Formula  System  Functional  Smallest distance between an boron atom and any rhodium atom [angstrom]  net Bader charge of the B solute atom [e]  Δδn (normal expansion, relative to clean GB) [angstrom]
boron-containing Σ = 7 (321)[-111] symmetrical tilt boundary in face-centred cubic Rh  solute in interstitial positions, 1.23 per nm² of boundary area  r2SCAN meta-GGA  2.14  0.13  0.05